Calculated properties

indium monoantimonide-I, neutral indium vacancy, 32-atom supercell, In-rich conditions | rSCAN (remark: doubtful: it includes the strain energy of another functional's geometry) | defect formation energy: 2.9 eV